DFT results

Calculations on ordered Ta2.5Nb2.5Ru [P2/m] (1:1 superlattice) with r2SCAN meta-GGA yield an avg. distance from Ta to its 8 NNs of 2.821 Å and an avg. distance from Nb to its 8 NNs of 2.821 Å.